DFT results

When Ta (Im-3m) is calculated with N12-SX, the average DOS within approximately ±0.4 eV of the Fermi level is 1.068 states/eV per atom. We ran DFT-r2SCAN on W2RuAg (P4/mmm) and found that its average DOS within approximately ±0.4 eV of the Fermi level is 0.590 states/eV per atom. We ran mBEEF on ZrTaV2GeSi (Pm) (2 + 2 superlattice) and found that its average DOS within approximately ±0.4 eV of the Fermi level is 0.457 states/eV per atom. When Sn2In2Ir (Aea2) (periodic 1/1 multilayer) is calculated with DFT-PBEsol, the average DOS within approximately ±0.4 eV of the Fermi level is 0.476 states/eV per atom. We ran DFT-r2SCAN on PbCuNi2 (Pmmn) and found that its average DOS within approximately ±0.4 eV of the Fermi level is 0.555 states/eV per atom. We ran DFT-HSE06 on AuSc (Pmma) and found that its average DOS within approximately ±0.4 eV of the Fermi level is 0.510 states/eV per atom. We ran WC on NiNb (P4/mmm) and found that its average DOS within approximately ±0.4 eV of the Fermi level is 0.901 states/eV per atom. When Ge2BiAsSe2 (Cm) (periodic 1/1 multilayer) is calculated with DFT (LDA), the average DOS within approximately ±0.4 eV of the Fermi level is 0.150 states/eV per atom. When CuPd2Hf (P4/mmm) is calculated with TM, the average DOS within approximately ±0.4 eV of the Fermi level is 0.824 states/eV per atom. We ran SCAN on ZnAgPd2 (P4/mmm) and found that its average DOS within approximately ±0.4 eV of the Fermi level is 0.236 states/eV per atom. When Sc4Te2SeS (R3m) (periodic 1/1 multilayer) is calculated with DFT (LDA), the average DOS within approximately ±0.4 eV of the Fermi level is 0.448 states/eV per atom. When D019 WIr3 (P63/mmc) is calculated with rSCAN, the average DOS within approximately ±0.4 eV of the Fermi level is 0.558 states/eV per atom. We ran DFT-r2SCAN on Ru3Mo2Nb (P-6m2) and found that its average DOS within approximately ±0.4 eV of the Fermi level is 0.943 states/eV per atom. We ran DFT-r2SCAN on Ba4Sr6PdPt (Pmmm) (1 + 1 superlattice) and found that its average DOS within approximately ±0.4 eV of the Fermi level is 0.959 states/eV per atom. When Pd4La2Sb2AsP (P21/m) (periodic 2/2 multilayer) is calculated with OFR2, the average DOS within approximately ±0.4 eV of the Fermi level is 0.392 states/eV per atom. We ran DFT-HSE06 on GaZnPd4Zr2 (P-3m1) (periodic 1/1 multilayer) and found that its average DOS within approximately ±0.4 eV of the Fermi level is 0.469 states/eV per atom. When L12 AgPt3 (Pm-3m) is calculated with DFT-HSE06, the average DOS within approximately ±0.4 eV of the Fermi level is 0.580 states/eV per atom. We ran TM on YLuTa2N4 (P-6m2) (2 + 2 superlattice) and found that its average DOS within approximately ±0.4 eV of the Fermi level is 0.042 states/eV per atom. We ran DFT (LDA) on HgIn4SeTeS (P2/m) (periodic 1/1 multilayer) and found that its average DOS within approximately ±0.4 eV of the Fermi level is 0.358 states/eV per atom. We ran DFT-r2SCAN on ZrHfB (P2/c) (periodic 2/2 multilayer) and found that its average DOS within approximately ±0.4 eV of the Fermi level is 0.561 states/eV per atom. We ran vdW-DF3-opt1 on SnIn (P-3m1) (periodic 4/4 multilayer) and found that its average DOS within approximately ±0.4 eV of the Fermi level is 0.538 states/eV per atom. When Pt2NiCo (Pmmm) (periodic 1/1 multilayer) is calculated with DFT-PBEsol, the average DOS within approximately ±0.4 eV of the Fermi level is 1.293 states/eV per atom, the spin polarisation of the electronic states near the Fermi level is -38.48 %, the G_VRH is 119.1 GPa, the Young's modulus (Voigt–Reuss–Hill average) is 308.8 GPa, the largest atomic spin magnetic moment is 1.891 μ_B and the ν (Hill average) is 0.297. When InTi2Hf2 (Pmmn) (periodic 2/2 multilayer) is calculated with v2-sregTM, the average DOS within approximately ±0.4 eV of the Fermi level is 1.133 states/eV per atom. We ran BLYP on AgRu4MoNbTi (P4/mmm) (periodic 1/1 multilayer) and found that its average DOS within approximately ±0.4 eV of the Fermi level is 0.649 states/eV per atom. We ran DFT-r2SCAN on ordered Nb3Te0.5S0.5 (Pm-3) (periodic 1/1 multilayer) and found that its average DOS within approximately ±0.4 eV of the Fermi level is 0.529 states/eV per atom. We ran r2SCAN+rVV10 on Mn2FeIr2CoGa2 (P-4m2) (remark: doubtful: the cell's symmetry or starting geometry may have kept it from a lower structure) and found that its average DOS within approximately ±0.4 eV of the Fermi level is 0.567 states/eV per atom and its spin polarisation of the electronic states near the Fermi level is -6.55 %. We ran HLE17 on L12 TaCo3 (Pm-3m) and found that its average DOS within approximately ±0.4 eV of the Fermi level is 0.987 states/eV per atom. When NiAs-type SnIr is calculated with DFT-r2SCAN, the average DOS within approximately ±0.4 eV of the Fermi level is 0.403 states/eV per atom. We ran LAK on Cu3Au-type Ir3Nb and found that its average DOS within approximately ±0.4 eV of the Fermi level is 0.364 states/eV per atom. When InCdSr4Si2 (Pmm2) (periodic 1/1 multilayer) is calculated with WC, the average DOS within approximately ±0.4 eV of the Fermi level is 0.590 states/eV per atom. When Ir2CaSrO6 (Amm2) (periodic 1/1 multilayer) is calculated with DFT-r2SCAN, the average DOS within approximately ±0.4 eV of the Fermi level is 0.471 states/eV per atom. When ZrSe (Cmcm) is calculated with r2SCAN-L, the average DOS within approximately ±0.4 eV of the Fermi level is 0.414 states/eV per atom.